{"formula": "metallic rhodium (Rh)", "sg": "#225", "case": "brittle cleavage along a (111) sheet of Ru solutes occupying Rh lattice sites, Γ_Ru = 4.0 nm⁻² (1 per 4 primitive 2D cells), cell charge q = 0, cleaved between atomic planes spaced by 2.19 Å", "xc": "RPBE on rescaled r2SCAN geometries", "remark": "the same calculation in r2SCAN missed its lab check; may be of another magnetic state", "change in relaxed work of separation per Ru atom (bulk-to-surface segregation energy, negative if embrittling) [eV]": 0.27, "relative change in relaxed W_sep vs. the pure crystal [%]": 4.6}